Calculated properties

Crystal  Symmetry  Method  Total magnetic moment per atom [μB per atom]
K2HgPb4  I-42m  r2SCAN+rVV10  0.0